We ran r2SCAN+rVV10 on palladium monotelluride (space group P42/m) and found that its shear elastic modulus is 15 GPa and its Young's modulus is 41 GPa.
We ran r2SCAN on Ga8Ag3Ca3 (space group Immm) and found that its mass density is 6.14 g/cm³, its formation energy ΔEcp relative to the most competing phases is -13 meV atom⁻¹, its crystal binding energy relative to isolated atoms is 3.11 eV/atom and its total density of states (TDOS) at EF is 0.26 per eV per atom.
We ran r2SCAN+rVV10 on the (311) surface plane of G-phase Al16Co7Hf6 and found that its surface energy σ is 2.40 J m⁻².
When Fe2TiO5 (space group C2/c) is calculated with r2SCAN, the bulk modulus B0 is 203 GPa.
We ran r2SCAN+rVV10 on V_La^× in La2BaSe4 (space group I-42d) and found that its total magnetic moment difference (cell with one vacancy minus perfect cell) is 1 μ_B.
When LiSb3O4I2 (space group Amm2) is calculated with r2SCAN+rVV10, the mass density is 6.03 g/cm³, the formation energy ΔEcp relative to the most competing phases is 31 meV atom⁻¹ and the crystal binding energy relative to isolated atoms is 3.72 eV/atom.
We ran r2SCAN on the (20-23) surface plane of Ta3GeC2 (space group P63/mmc) and found that its surface energy σ is 1.96 J m⁻².
When chromium titanium aluminum carbide (space group P63/mmc) is calculated with r2SCAN, the bulk modulus B0 is 167 GPa.
When the (01-12) surface plane of AlGaFe3 (space group R-3m) is calculated with r2SCAN (remark: perhaps lowered by a distortion), the surface energy σ is 1.68 J m⁻².
We ran r2SCAN on GaIrMgLi (space group F-43m) and found that its total magnetic moment per atom is 0.00 μ_B/atom.
We ran r2SCAN on the (231) surface plane of Zn4Ni (space group I4/m) (spin polarization neglected) and found that its work function is 4.48 eV.
When Ti2Rh3Cu (space group P-3m1) is calculated with r2SCAN, the shear elastic modulus is 70 GPa and the Young's modulus is 188 GPa.
When B-niobium(V) oxide (space group C2/c) is calculated with HSE06 (remark: without LO-TO splitting), the top zone-centre optical mode is 966 cm^-1. Experiment gives Nb2O5 (C2/c) a highest zone-centre phonon of 935 cm⁻¹ (B, 298 K).
We ran r2SCAN+U on HfCrF6 (space group I4/mmm) and found that its volume per atom is 17.3 Å³/atom.
When Bi2CaTe4 (space group R-3m) is calculated with r2SCAN, over all directions, the electron band mass is 0.25 m_0.
When Mn2GdGe2 (space group I4/mmm) is calculated with r2SCAN, the formation energy from the elements is -0.58 eV/atom.